First-principles data

Calculations on the oxidation of the Si–Ge bond in the SiGe cluster model SiH$_{2}$(OH)-GeH$_{3}$ by ClO⁻ in water (3 additional explicit water molecules, 1 M etchant, stepwise oxidation, alternative to the lowest pathway found) with PBE0-D3(BJ)/SMD//B3LYP-D4 (remark: this method missed its lab check; only the oxidant's O transfer was searched, and its Cl transfer may be much faster; ωB97M-V's barriers for Ge and SiGe are far above those from measured etch rates) yield a largest free energy barrier at 25 °C measured from the reactants or any preceding minimum of 39.3 kJ/mol.
With r2SCAN-D4/SMD//B3LYP-D4, we obtain for the oxidation of the Si-Si bond of Si(OH)$_{2}$-Si by H$_{2}$O$_{2}$ with HCl in water, on an edge of a ten-atom silicon cage capped with H as on a (100) face (cluster model) (cluster + 3 explicit waters, 1 mol dm⁻³ etchant as a preassociated complex, competing non-lowest path, multistep oxidation) (remark: this method missed its lab check) a largest free energy barrier at 25 °C measured from the reactants or any preceding minimum of 57.0 kJ/mol.
Calculations on the wet-etch reaction in which HF in water breaks the Si-Si bond of silicon modeled as a Si(SiH$_{3}$)(OH)$_{2}$-SiH$_{3}$ cluster (microsolvated by 2 extra waters, 1 mol/L etchant, associative route) with LC-ωPBE-D3(BJ)/SMD//B3LYP-D4 (remark: this method missed its lab check) yield a largest free energy barrier at 25 °C measured from the reactants or any preceding minimum of 99.7 kJ/mol and a log10(k$_{Eyring}$/s⁻¹) per bond at 25 °C with 1 mol/L etchant of -4.7.
Calculations on aqueous-phase scission of the Si-N linkage of the cluster Si(NH$_{2}$)(OH)$_{2}$-N(SiH$_{3}$)$_{2}$ (model for Si3N4) by HO$_{2}$⁻, keeping the anion's O-O bond unbroken (microsolvated by 3 extra waters, 1 mol/L etchant, associative route) with ωB97M-V/C-PCM//B3LYP-D4 (remark: this method missed its lab check; ωB97M-V's Si-N barriers are far below those from measured etch rates) yield a largest free energy barrier at 25 °C measured from the reactants or any preceding minimum of 66.8 kJ/mol and a log10(k$_{Eyring}$/s⁻¹) per bond at 25 °C with 1 mol/L etchant of 1.1.
With LC-ωPBE-D3(BJ)/SMD//B3LYP-D4, we obtain for OH⁻-mediated Si–N bond breaking in the SiF$_{3}$-N(SiH$_{3}$)$_{2}$ cluster model of silicon nitride in water (microsolvated by 4 extra waters, 1 mol/L etchant, associative route) (remark: this method missed its lab check; ωB97M-V's Si-N barriers are far below those from measured etch rates) a largest free energy barrier at 25 °C measured from the reactants or any preceding minimum of 76.7 kJ/mol and a log10(k$_{Eyring}$/s⁻¹) per bond at 25 °C with 1 mol/L etchant of -0.6.
Calculations on OH⁻-mediated Ge–Si bond scission in the SiGe model cluster GeH$_{2}$(SiH$_{3}$)-SiH$_{3}$ in water (1 M etchant, no further explicit water, direct path not via an adduct) with ωB97M-V/C-PCM//B3LYP-D4 (remark: this method missed its lab check; with so few waters the barrier may be far off; ωB97M-V's barriers for Ge and SiGe are far above those from measured etch rates) yield a largest free energy barrier at 25 °C measured from the reactants or any preceding minimum of 54.1 kJ/mol and a log10(k$_{Eyring}$/s⁻¹) per bond at 25 °C with 1 mol/L etchant of 3.3.
Calculations on hydrolytic Si–N scission mediated by aqueous H$_{3}$PO$_{4}$ in a Si(NH$_{2}$)$_{3}$-NHSiH$_{3}$ cluster representing silicon nitride (3 additional explicit waters, etchant concentration 1 mol/L, associative mechanism, alternative to the lowest-energy path located) with LC-ωPBE-D3(BJ)/SMD//B3LYP-D4 (remark: this method missed its lab check; ωB97M-V's Si-N barriers are far below those from measured etch rates) yield a largest free energy barrier at 25 °C measured from the reactants or any preceding minimum of 40.2 kJ/mol.
With r2SCAN-D4/SMD//B3LYP-D4, we obtain for the aqueous oxidation of the Si-H bond of SiH(CH3)2-H (a cluster model of hydrogen-rich SiC or SiCO) by HO2⁻ (3 additional explicit water molecules, 1 M etchant, stepwise oxidation, alternative to the lowest pathway found) (remark: this method missed its lab check) a largest free energy barrier at 25 °C measured from the reactants or any preceding minimum of 56.6 kJ/mol.
Calculations on H$_{2}$F$_{3}$⁻-mediated Si–O bond scission in the SiO$_{2}$ model cluster Si(OSiH$_{3}$)(OH)$_{2}$-OH in water (microsolvated by 3 extra waters, 1 mol/L etchant, associative route) with LC-ωPBE-D3(BJ)/SMD//B3LYP-D4 (remark: this method missed its lab check) yield a largest free energy barrier at 25 °C measured from the reactants or any preceding minimum of 55.5 kJ/mol and a log10(k$_{Eyring}$/s⁻¹) per bond at 25 °C with 1 mol/L etchant of 3.1.
Calculations on the aqueous cleavage of the Si-O bond of SiF3-OAl(OH)3⁻ (a cluster model of a silicate of Al) by F⁻ (microsolvated by 3 extra waters, 1 mol/L etchant, associative route) with r2SCAN-D4/SMD//B3LYP-D4 (remark: this method missed its lab check; continuum solvation is poor at so high a charge; the metal has fewer neighbors than in many solids, so may react far more easily than its film; the metal may hold too few waters; forms with a further bridge, which can be much lower, were left out) yield a largest free energy barrier at 25 °C measured from the reactants or any preceding minimum of 37.1 kJ/mol and a log10(k$_{Eyring}$/s⁻¹) per bond at 25 °C with 1 mol/L etchant of 6.3.
With r2SCAN-D4/SMD//B3LYP-D4, we obtain for Si(OH)$_{3}$-N(SiH$_{3}$)$_{2}$ + CH3COOH in aqueous solution, Si-N bond cleavage (silicon nitride cluster model) (microsolvated by 3 extra waters, 1 mol/L etchant, associative route) (remark: this method missed its lab check; ωB97M-V's Si-N barriers are far below those from measured etch rates) a largest free energy barrier at 25 °C measured from the reactants or any preceding minimum of 71.9 kJ/mol and a log10(k$_{Eyring}$/s⁻¹) per bond at 25 °C with 1 mol/L etchant of 0.2.
Calculations on the aqueous reaction in which F⁻ breaks the Ge-Ge bond of the Ge model cluster Ge(OH)$_{2}$F-GeH$_{3}$ (microsolvated by 3 extra waters, 1 mol/L etchant, associative route) with ωB97M-V/C-PCM//B3LYP-D4 (remark: this method missed its lab check; B3LYP-D4 and ωB97M-V disagree, so the saddle may be misplaced; a lower path may exist; ωB97M-V's barriers for Ge and SiGe are far above those from measured etch rates) yield a largest free energy barrier at 25 °C measured from the reactants or any preceding minimum of 124.7 kJ/mol and a log10(k$_{Eyring}$/s⁻¹) per bond at 25 °C with 1 mol/L etchant of -9.1.